Computed values

We ran r2SCAN on HSE06 geometries on Ga on As's site next to N on As's site in zinc-blende GaAs (space group F-43m) (charge +1, spin 1/2, about C1 symmetry, nucleus: As with 4 Ga at 2.44 to 2.54 Å, 3.83 Å from the atom with the most spin) (remark: the isotropic part lacks core polarization; in a test radical the isotropic part was over 25% off the all-electron value) and found that its isotropic part of the ⁷⁵As hyperfine interaction is 53.5 MHz and its ⁷⁵As anisotropic hyperfine constant b (A∥ = a + 2b) is 20.6 MHz.